Simulation summary

Q: What does DFT (r2SCAN) give for TiAg₂STe₂ [#36] (remark: doubtful: the gap is so narrow that the bands may be inverted)?
A: The electron effective mass is 0.84 electron masses.

Q: What does r²SCAN+D3(BJ) give for Sn₃ZrS₄Se₄ [#156]?
A: The electron effective mass is 0.49 electron masses.

Q: What does mBEEF give for Mg4InGaAs2N8 [Pm]?
A: The electron effective mass is 0.23 electron masses.

Task: estimate the DFT (LDA) result for HgLiBr₃ [#12].
Answer: electron effective mass 0.32 electron masses

Q: What does mBEEF give for HfRb₂Br₆ [#225] (remark: doubtful)?
A: The electron effective mass is 1.80 electron masses.

Q: What does r²SCAN+D3(BJ)-ATM+SOC give for IrCdRbI₂Br₂Cl₂ [#1]?
A: The electron effective mass is 1.43 electron masses.

Task: estimate the DFT (r2SCAN) result for SnCu₂BeSe₄ [#82].
Answer: electron effective mass 0.10 electron masses

Q: What does DFT (r2SCAN) give for HgCa₂SSe₂ [#36]?
A: The electron effective mass is 0.42 electron masses.

Task: estimate the TASK result for Al₂MgSe₄ [#97].
Answer: electron effective mass 0.25 electron masses

Task: estimate the vdW-DF result for BaZnSi2N4 [I-4].
Answer: electron effective mass 0.32 electron masses

Q: What does r²SCAN-L give for ordered InP₀.₄As₀.₆ [#119] (remark: doubtful: the gap is so narrow that the bands may be inverted)?
A: The electron effective mass is 0.02 electron masses.

Task: estimate the DFT (r2SCAN) result for PbZnSr₂S₄ [#10].
Answer: electron effective mass 0.37 electron masses

Task: estimate the hybrid DFT (HSE06) result for MgAg₂SiO₄ [#121].
Answer: electron effective mass 0.39 electron masses

Q: What does WC give for AuK₂H [#166]?
A: The electron effective mass is 0.39 electron masses.

Task: estimate the TASK result for BiIn₂SbO₈ [#71].
Answer: electron effective mass 0.21 electron masses

Task: estimate the DFT (r2SCAN) result for Zn3SbI3 [Pm].
Answer: electron effective mass 0.19 electron masses

Task: estimate the DFT (r2SCAN) result for AuLaS₂ [#12].
Answer: electron effective mass 0.45 electron masses

Q: What does DFT (r2SCAN) give for GaAl₃As₂BiSb [#8]?
A: The electron effective mass is 0.09 electron masses.

Q: What does DFT (PBEsol) give for Mg2Cd2SeTe3 [Amm2]?
A: The electron effective mass is 0.12 electron masses.

Task: estimate the hybrid DFT (HSE06) result for Mg4SnSiO8 [F-43m].
Answer: electron effective mass 0.36 electron masses

Q: What does r²SCAN+rVV10 give for Au2MnGeS4 [I-4]?
A: The electron effective mass is 0.15 electron masses.

Task: estimate the PBEsol+U result for strontium fluorotitanate [#166].
Answer: electron effective mass 4.54 electron masses

Task: estimate the WC result for ScRbTe₂ [#166].
Answer: electron effective mass 0.64 electron masses

Q: What does r²SCAN+D3(BJ)-ATM give for lanthanum dititanate [#12] (remark: doubtful)?
A: The electron effective mass is 2.33 electron masses.

Q: What does TASK give for K2AgI2Br [Immm]?
A: The electron effective mass is 0.52 electron masses.

Q: What does DFT (PBEsol) give for PbSn₃Ba₂O₆ [#1]?
A: The electron effective mass is 0.71 electron masses.

Q: What does DFT (r2SCAN) give for IrSbTe [#29]?
A: The electron effective mass is 0.68 electron masses.

Task: estimate the HLE16 result for AlGa₂InO₆ [#148].
Answer: electron effective mass 0.35 electron masses

Q: What does SOGGA give for SrNaP [#166]?
A: The electron effective mass is 0.18 electron masses.

Q: What does EV93 give for AuBa₂N [#166]?
A: The electron effective mass is 0.30 electron masses.

Q: What does mTASK give for IrHfLiSi [#216]?
A: The electron effective mass is 0.44 electron masses.

Task: estimate the hybrid DFT (HSE06) result for Ga₄NAs₂Sb [#121].
Answer: electron effective mass 0.07 electron masses